Compound & Symmetry & Theory & Remark & Highest-frequency Γ mode without LO–TO splitting [cm⁻¹] \\
\hline
Cu$_3$PSe$_4$ (copper selenophosphate) & No. 215 & r2SCAN & without LO-TO splitting & 319 \\
PtRh$_2$Ru & No. 123 & PBEsol & without LO-TO splitting & 250 \\